r2SCAN+rVV10 predicts that Ba$_{4}$Bi$_{2}$S (space group C2/m) has an EFG tensor eigenvalue V$_{zz}$ for Bi of 19.9 ×10²¹ V/m², a bismuth electric field gradient (EFG) asymmetry parameter of 0.16, a modulus of the bismuth nuclear quadrupole coupling e²Qq/h of 203 MHz, a maximum bismuth nuclear quadrupole resonance (NQR) frequency of 33.8 MHz, an EFG tensor eigenvalue V$_{zz}$ for S of -2.04 ×10²¹ V/m² and a sulfur electric field gradient (EFG) asymmetry parameter of 0.24.

r2SCAN+U predicts that TmCrTeO$_{6}$ (space group P$\bar{3}$1c) has an EFG tensor eigenvalue V$_{zz}$ for O of 9.78 ×10²¹ V/m², an oxygen electric field gradient (EFG) asymmetry parameter of 0.76, a modulus of the oxygen nuclear quadrupole coupling e²Qq/h of 6.05 MHz and a maximum oxygen nuclear quadrupole resonance (NQR) frequency of 1.67 MHz.

r2SCAN predicts that NiCuAs$_{2}$ (space group P$\bar{3}$m1) has an EFG tensor eigenvalue V$_{zz}$ for Ni of -0.75 ×10²¹ V/m², a nickel electric field gradient (EFG) asymmetry parameter of 0.00, a modulus of the nickel nuclear quadrupole coupling e²Qq/h of 2.93 MHz, a maximum nickel nuclear quadrupole resonance (NQR) frequency of 1.47 MHz, an EFG tensor eigenvalue V$_{zz}$ for Cu of -3.44 ×10²¹ V/m² and a copper electric field gradient (EFG) asymmetry parameter of 0.00.

r2SCAN predicts that Y$_{2}$IrAgC (space group P4/mmm) has an EFG tensor eigenvalue V$_{zz}$ for Y of -13.7 ×10²¹ V/m², an yttrium electric field gradient (EFG) asymmetry parameter of 0.57, an EFG tensor eigenvalue V$_{zz}$ for Ag of -4.69 ×10²¹ V/m², a silver electric field gradient (EFG) asymmetry parameter of 0.00, an EFG tensor eigenvalue V$_{zz}$ for C of -3.55 ×10²¹ V/m² and a carbon electric field gradient (EFG) asymmetry parameter of 0.00.

r2SCAN predicts that Hf$_{2}$Nb$_{3}$P$_{2}$ (space group C2/m) has an EFG tensor eigenvalue V$_{zz}$ for Hf of -14.0 ×10²¹ V/m², a hafnium electric field gradient (EFG) asymmetry parameter of 0.42, a modulus of the hafnium nuclear quadrupole coupling e²Qq/h of 1141 MHz, a maximum hafnium nuclear quadrupole resonance (NQR) frequency of 240 MHz, an EFG tensor eigenvalue V$_{zz}$ for P of 2.30 ×10²¹ V/m² and a phosphorus electric field gradient (EFG) asymmetry parameter of 0.58.

r2SCAN predicts that Ca$_{2}$NiIr$_{3}$Sb$_{4}$ (space group P$\bar{4}$m2) has an EFG tensor eigenvalue V$_{zz}$ for Ca of 0.71 ×10²¹ V/m², a calcium electric field gradient (EFG) asymmetry parameter of 0.87, a modulus of the calcium nuclear quadrupole coupling e²Qq/h of 0.696 MHz, a maximum calcium nuclear quadrupole resonance (NQR) frequency of 0.137 MHz, an EFG tensor eigenvalue V$_{zz}$ for Ni of 1.08 ×10²¹ V/m² and a nickel electric field gradient (EFG) asymmetry parameter of 0.00.

r2SCAN gives Pr$_{3}$GeO$_{5}$(PO$_{4}$) (space group P2$_{1}$/c) an EFG tensor eigenvalue V$_{zz}$ for Ge of -6.17 ×10²¹ V/m², a germanium electric field gradient (EFG) asymmetry parameter of 0.84, a modulus of the germanium nuclear quadrupole coupling e²Qq/h of 29.3 MHz, a maximum germanium nuclear quadrupole resonance (NQR) frequency of 4.58 MHz, an EFG tensor eigenvalue V$_{zz}$ for P of 1.51 ×10²¹ V/m² and a phosphorus electric field gradient (EFG) asymmetry parameter of 0.12.

r2SCAN+rVV10 gives TlCrP$_{2}$Se$_{7}$ (space group C2) an EFG tensor eigenvalue V$_{zz}$ for Tl of 9.96 ×10²¹ V/m², a thallium electric field gradient (EFG) asymmetry parameter of 0.78, an EFG tensor eigenvalue V$_{zz}$ for Cr of -0.79 ×10²¹ V/m², a chromium electric field gradient (EFG) asymmetry parameter of 0.28, a modulus of the chromium nuclear quadrupole coupling e²Qq/h of 2.87 MHz and a maximum chromium nuclear quadrupole resonance (NQR) frequency of 1.45 MHz.

r2SCAN predicts that PdCuZnAl (space group P4mm) has an EFG tensor eigenvalue V$_{zz}$ for Al of -0.16 ×10²¹ V/m², an aluminum electric field gradient (EFG) asymmetry parameter of 0.00, a modulus of the aluminum nuclear quadrupole coupling e²Qq/h of 0.574 MHz and a maximum aluminum nuclear quadrupole resonance (NQR) frequency of 0.172 MHz.

r2SCAN gives Dy$_{2}$ReB$_{6}$ (space group Pbam) an EFG tensor eigenvalue V$_{zz}$ for Re of 10.5 ×10²¹ V/m², a rhenium electric field gradient (EFG) asymmetry parameter of 0.30, a modulus of the rhenium nuclear quadrupole coupling e²Qq/h of 495 MHz and a maximum rhenium nuclear quadrupole resonance (NQR) frequency of 146 MHz.

r2SCAN gives Ca$_{2}$Au$_{6}$Ga (space group P$\bar{3}$m1) an EFG tensor eigenvalue V$_{zz}$ for Ca of 0.10 ×10²¹ V/m², a calcium electric field gradient (EFG) asymmetry parameter of 0.00, a modulus of the calcium nuclear quadrupole coupling e²Qq/h of 0.100 MHz, a maximum calcium nuclear quadrupole resonance (NQR) frequency of 0.021 MHz, an EFG tensor eigenvalue V$_{zz}$ for Ga of -2.58 ×10²¹ V/m² and a gallium electric field gradient (EFG) asymmetry parameter of 0.00.

r2SCAN+rVV10 gives Tl$_{5}$AcTe$_{4}$ (space group C2/m) an EFG tensor eigenvalue V$_{zz}$ for Ac of 3.48 ×10²¹ V/m² and an actinium electric field gradient (EFG) asymmetry parameter of 0.21.